First-principles data

We ran HISS+SOC on AgCdAlTe$_3$ in #8 and found that its calculated smallest valence-to-conduction band gap at the same k-point is 1.494 eV and its hole effective mass m$_h$* harmonically averaged over directions is 0.265 m₀.
When the (110) surface of Pb4CdS5 in I4 (6.5 Å film) is calculated with r²SCAN, the calculated bandgap is 2.1 eV.
We ran BEEF-vdW on ordered Ga$_{0.875}$Al$_{0.125}$Te$_{0.375}$Se$_{0.625}$ in #156 and found that its C13 is 4.34 GPa, its C33 is 17.57 GPa, its C44 is 3.29 GPa and its Poisson's ratio (Voigt–Reuss–Hill average) is 0.255.
When Y$_2$TeSe$_2$ in #12 is calculated with mBEEF, the mean atomic volume is 32 Å^3/atom.
When the (010) face of ordered K$_{0.6}$Na$_{0.4}$I in #71 (10.3 Å thick film) is calculated with r2SCAN+D3(BJ)-ATM, the specific surface energy is 0.2 J m⁻².
When a freestanding sheet of PtNb$_2$Te$_6$ in #12 (layer count 1) is calculated with r2SCAN+rVV10, the average nearest-neighbor distance is 2.713 Å, the thickness excluding van der Waals radii is 4.255 Å, the lattice parameter along the a axis is 3.574 Å and the b is 20.10 Å.
We ran HSE06+D3 on a freestanding sheet of bismuth(III) telluride in #160 (layer count 1) (remark: doubtful) and found that its hole effective mass m$_h$* harmonically averaged over directions is 0.461 m₀.
We ran r2SCAN-L on rock salt scandium monoselenide in #225 and found that its density of states within about 0.4 eV of the Fermi energy is 0.677 states/eV per atom.
We ran TASK on rutile tungsten dioxide and found that its calculated bandgap is 0.0 eV.
We ran BEEF-vdW on a neutral palladium antisite on the nickel site ($\mathrm{Pd_{Ni}}$) (site 2 of 4) in CoPd$_2$Ni$_9$ in #123 (48-atom cell, μ$_i$ = μ$_i$(pure element)) (remark: doubtful: it includes the strain energy of another functional's geometry) and found that its defect formation enthalpy ΔH$_f$ is 0.4 eV.
We ran PBEsol on a rhodium atom occupying a beryllium lattice site ($\mathrm{Rh_{Be}}$) in beryllia in #136 (site fraction 1/16) (remark: doubtful) and found that its calculated largest spacing between adjacent energy levels near the Fermi level is 2.109 eV. Experimentally, undoped BeO (P63mc) has a band gap of 10.6 eV.
We ran r²SCAN on the (100) surface of Ta2Si in Pnma (16.8 Å film) and found that its specific surface energy is 3.4 J m⁻².
When Zr$_8$OsRu in #2 is calculated with r²SCAN, the formation energy per atom is -0.3 eV/atom.
We ran r2SCAN-L on Si substituting for Ga (site 1 of 2) in Ga2Al4P3As3 in P3m1 (1 in 8) and found that its calculated energy gap between occupied and unoccupied states is 0.000 eV.
We ran r2SCAN+SOC on the (100) surface of BaBiS2F in P4/nmm (10.5 Å film) and found that its specific surface energy is 0.5 J m⁻².
When the (11$\bar{2}$0) face of CoAu$_2$CuSn$_4$ in #156 (6.2 Å thick film) is calculated with PBEsol, the density of states within about 0.2 eV of the Fermi energy is 0.678 states/eV per atom.
We ran r2SCAN0 on a molybdenum atom occupying an yttrium lattice site ($\mathrm{Mo_{Y}}$) in fergusonite yttrium niobate (site fraction 1/4) (remark: doubtful: differences from other cells or methods may come from unequal k-meshes, smearings or other settings) and found that its largest local spin magnetic moment μ$_{spin}$ is 1.981 μ_B.
We ran PBEsol on the (100) surface of LaPtRhGe2 in P4/nmm (4.3 Å film) (remark: doubtful) and found that its density of states within about 0.2 eV of the Fermi energy is 0.685 states/eV per atom.
We ran PBEsol on the (001) face of YRe$_4$Si$_2$ in #136 (4.1 Å thick film) and found that its WF is 4.4 eV.
We ran PBEsol+DMFT on Fe$_3$Co$_5$Pt in #44 and found that its maximum dynamically screened moment of a d shell in the paramagnetic state is 1.789 μ_B, its maximum instantaneous local moment of a d shell is 2.388 μ_B and its quasiparticle mass renormalization is 2.956.
We ran r²SCAN on Ru$_3$Pd$_4$ in #12 and found that its average nearest-neighbor distance around Ru (CN = 12) is 2.702 Å.
We ran PBEsol on the (101) surface of BaAl2Ge2 in I4/mmm (4.0 Å film) and found that its density of states within about 0.2 eV of the Fermi energy is 0.226 states/eV per atom.
When BeB$_2$C$_2$ in #59 is calculated with rev-vdW-DF2, the calculated largest spacing between adjacent energy levels near the Fermi level is 0.229 eV and the calculated energy gap between occupied and unoccupied states is 0.229 eV.
When the (110) surface of TaWGe2Si2 in P4/mmm (11.6 Å film) is calculated with PBEsol (remark: doubtful), the density of states within about 0.2 eV of the Fermi energy is 0.584 states/eV per atom.
When K$_3$TaSeTe$_3$ in #160 is calculated with HSE06, the calculated largest spacing between adjacent energy levels near the Fermi level is 2.051 eV and the calculated energy gap between occupied and unoccupied states is 2.051 eV.
When ordered FeCo$_2$In$_{0.25}$Ga$_{0.75}$ in #221 is calculated with r²SCAN, the formation energy per atom is -0.2 eV/atom.
We ran r²SCAN on Hf$_{15}$Te$_{10}$Br$_2$ in #8 (middle impurity pair) and found that its density of states within about 0.4 eV of the Fermi energy is 0.489 states/eV per atom.
When Mo$_5$Ag in #10 is calculated with r2SCAN+SOC, the calculated bandgap is 0.0 eV.
We ran PBEsol on Ba7SrGe4As8 in P1 and found that its formation energy per atom is -0.9 eV/atom.
We ran PBEsol on the (101) face of aluminum antimonide in #136 (11.3 Å thick film) and found that its VBM depth below vacuum is 5.0 eV. Experiment gives AlSb (F-43m) an ionisation energy of 5.2 eV.
We ran r2SCAN+D4 on the (11$\bar{2}$0) face of BaCa$_2$Mg$_2$In$_2$ in #166 (12.7 Å thick film) and found that its specific surface energy is 0.8 J m⁻².
We ran rVV10 on a freestanding sheet of hafnium disulphide in #166 (thickness of 3 layers) and found that its effective mass of electrons is 0.43 m₀.